Calculated properties

MACE-MPA-0 (machine-learned potential) run on tetragonal HfCo₂Si₂ (I4/mmm), +1.6% biaxial strain in the (001) plane finished: average volume per atom = 13.7 Å³ per atom
SCAN run on orthorhombic VTiSi₄ (F222), +2% biaxial strain in the (100) plane finished: DOS within ~0.2 eV of EF = 0.350 states/eV per atom
PET-OMat-S (machine-learned potential) run on NiSbSe4 (P2/m) (remark: doubtful: it relaxed to a cell whose proportions differ from the given one's by over 8%) finished: incompressibility = 25 GPa
HSE06 run on monoclinic VInY₂O₇ (Cm) finished: calculated smallest direct gap = 4.757 eV